{"compound": "LiCaUBr6 (lithium calcium uranium bromide)", "space_group": "P-31c, no. 163", "method": "r2SCAN+U", "distance to the next valence band of its spin [eV]": 0.00, "distance to the valence top of the other spin [eV]": 2.17}
{"compound": "Rb2Mg3Cl8 (rubidium magnesium chloride)", "space_group": "C2/m, no. 12", "method": "r2SCAN+rVV10 shifted to the HSE06 gap", "refractive index at long wavelengths": 1.61, "electronic permittivity": 2.59, "refractive index at 589 nm": 1.63, "birefringence at long wavelengths": 0.007, "birefringence at 589 nm": 0.007, "Abbe number": 53}
{"compound": "La4MgMn3O12 (lanthanum magnesium manganese oxide)", "space_group": "P-1, no. 2", "method": "r2SCAN+U", "net magnetic moment [μB per atom]": 0.55}
{"compound": "RbPbCu2F8 (rubidium lead copper fluoride)", "space_group": "I-4, no. 82", "method": "DFT (r2SCAN)", "net magnetic moment [μB per atom]": 0.08}